Simulation summary

[GGA-PBEsol] ordered Ga1.5Al0.5O3 [#148]: energy relative to the R3 order = 1.451 meV/atom
[r2SCAN meta-GGA] orthorhombic platinum silicide [#62]: lattice constant a = 5.621 Å, lattice constant b = 3.613 Å, lattice constant c = 5.946 Å, density = 12.28 g/cm³, mean distance to the nearest neighbour = 2.418 Å, shortest distance from Pt to its first shell of neighbours = 2.418 Å; vs experiment: a = 5.93 Å (oP8, on the paper's own axes), density 12.4 g/cm³ (300 K)
[GFN1-xTB (tight binding)] ordered Ga0.5Al0.5P [#115], external pressure of 1.5 GPa: lowest optical phonon at the zone centre (negative if imaginary) = 103.0 cm⁻¹
[PET-MAD-S 1.6 (machine-learned potential)] ordered Hf0.5Ti0.5O2 [#14], under uniaxial strain of +2% in the [100] direction: volume = 11.5 Å³/atom
[GGA-PBEsol] LiInTe2 [P3m1]: volume = 32.0 Å³/atom
[GFN1-xTB (tight binding)] In4Ga3BN8 [#6] (remark: without LO-TO splitting): highest zone-center phonon frequency = 882 cm-1
[PBE0@PBE] GaAlN2 [R3m], +2.25% shear strain between [11-20] and [1-100]: calculated band gap = 4.59 eV
[r2SCAN meta-GGA] Cd4S2SeTe [#47]: density of states within about 0.2 eV of the Fermi level = 0.085 states/eV per atom
[SevenNet-0 (machine-learned potential)] Co5Cu3 [#42], (010) in-plane biaxial strain of -0.5%: volume = 11.3 Å³/atom
[PET-OMat-S (machine-learned potential)] Cs2MnNiI6 [#164], under uniaxial strain of -3.6% in the [1-100] direction: volume = 40.3 Å³/atom
[DFT-LDA] TiCr2Ta3C6 [#143]: density of states within about 0.4 eV of the Fermi level = 0.505 states/eV per atom
[GFN1-xTB (tight binding)] W2Mo2S3Se5 [#156], (0001) in-plane biaxial strain of +1.5%: mean electron effective mass = 0.89 m_e